Crystal  Symmetry  Method  Result
NiZrF$_6$  Fm-3m  r2SCAN+U  pressure derivative of the band gap 17.8 meV/GPa; theoretical bandgap volume deformation potential α$_V$ -1.65 eV; theoretical volume deformation potential of the minimum direct band gap -1.65 eV; logarithmic volume derivative of the magnetic moment -0.02; hydrostatic bulk modulus 92.8 GPa
CsRbTe$_5$  Cm  r2SCAN+rVV10  pressure derivative of the band gap -141 meV/GPa; theoretical bandgap volume deformation potential α$_V$ 2.52 eV; theoretical volume deformation potential of the minimum direct band gap 3.28 eV; hydrostatic bulk modulus 17.8 GPa